Calculated properties

Ge(001)-(2×1):H surface, apart from the reacting sites, reaction SiHCl3(g) → SiHCl2* + Cl* (dissociative adsorption; SiHCl2 goes to the Ge atom and Cl to the Sn atom) at the two atoms of one dimer (bare Ge and bare Sn), 2.56 nm² simulation cell | r2SCAN+rVV10 | zero-point correction to the activation barrier (from the adsorbed state) -0.02 eV | zero-point correction to the transition-state energy (relative to the separated reactants) -0.01 eV | zero-point correction to the adsorption energy before reaction 0.01 eV | zero-point correction to the reaction energy (from the separated reactants to the product) 0.01 eV
β-Si3N4 (0001) surface holding 6.0 F atoms and 6.0 NH species per nm², C atom (bonded to 3 H and Al; one of 3 alike) of intact adsorbed AlMe3, adsorbed at a surface density of 0.67 × 10¹⁴ per cm² | HSE06 ΔSCF on r2SCAN+rVV10 geometries (remark: its lab check passed, but had no case like this; at best metastable, as a reacted form is lower) | core-level C 1s binding energy (from the vacuum level of the adsorbate-free surface, calibrated to one measured line) 288.17 eV